Computed values

Within rev-vdW-DF2, Sr incorporated on the Ba sublattice (Sr_Ba) in Ba2Pd3AuIn4 (C222, No. 21) (1 in 6) is found to have a N(E) within ~0.4 eV of EF of 0.564 states/eV per atom.
the (11-20) RbTlS surface (P3m1, No. 156) (10.7 Å film) was studied in DFT (r2SCAN), where its E_surf equals 0.2 J m-2.
A thin film exposing the (11-20) face of LaHg2 (about 8 Å thick, with Cu for the outermost Hg) was studied in DFT (LDA), where its WF equals 3.5 eV.
Within DFT-PBEsol, CuSb (P21/m) is found to have an a of 3.815 angstrom, a unit-cell parameter b of 3.929 angstrom, a lattice parameter c of 5.225 angstrom, a density ρ of 8.430 g/cm³, an average nearest-neighbour interatomic distance of 2.617 angstrom and an average distance from Cu to its 9 nearest neighbors of 2.744 angstrom.
Within DFT (LDA), neutral N in an interstitial position (N_i) in YSiO (R-3m, No. 166) (24-atom cell, from the pure elements) (remark: doubtful: it includes the strain energy of another functional's geometry) is found to have a formation energy E_f of -0.3 eV.
Within DFT-PBEsol, the (11-20) InGa4PSb4 surface (R3m, No. 160) (8.6 Å film) is found to have an E_surf of 0.5 J m-2.
In4PAs2Sb (I-42m, No. 121) was studied in SevenNet-l3i5 (machine-learned potential) (remark: without LO-TO splitting), where its highest Γ-point phonon frequency equals 294 cm-1.
Within SevenNet-l3i5 (machine-learned potential), neutral Mg on the Y site (Mg_Y) in MgYSc2O (P4/mmm, No. 123) (30-atom cell, from the pure elements) is found to have a formation energy E_f of 0.7 eV.
The (100) surface of In4AlP3Sb2 (I-4m2) (8.6 Å film) was studied in hybrid DFT (HSE06), where its E_surf equals 0.6 J m-2.
Within HSE12s, the (10-11) Rh4Cu surface (R-3m, No. 166) (4.6 Å film) (remark: doubtful: it includes the strain energy of another functional's geometry) is found to have an E_surf of 2.4 J m-2.
The (100) surface of MoPt2 (Immm) (9.6 Å film) was studied in DFT (r2SCAN), where its E_surf equals 2.4 J m-2.
Rb2LiLuCl6 (Fm-3m, No. 225) was studied in DFT-PBEsol, where its stiffness matrix element C44 equals 13.78 GPa and its Poisson's ratio (Voigt–Reuss–Hill average) equals 0.270.